Computed values

| Compound | Case | Functional | Remark | ΔE$_{overall}$ per atom removed [eV] |
|---|---|---|---|---|
| HfF4(100) with one added HfF4 unit | reaction Hf* + 4 F* + 3 HBr(g) → HfFBr3(g) + 3 HF(g) at the added Hf atom (originally bonded to 6 F), 1.52 nm² cell | RPBE//r2SCAN+rVV10 | r2SCAN+rVV10 missed its lab check on which materials etch | 0.56 |
| fluorinated α-Al2O3(0001), with 10.2 F per nm² | reaction Al* + 3 F* + C2H6(g) → Al vacancy + AlF2(C2H5)(g) + HF(g) at a top Al atom (originally bonded to 3 F and 3 O), in a rebuilt form of the surface, 1.37 nm² cell | ωB97M-V//r2SCAN+rVV10 | r2SCAN+rVV10 missed its lab check on which materials etch; the starting site has a lower form; the surface has many rebuilt forms, and lower ones may exist | 6.37 |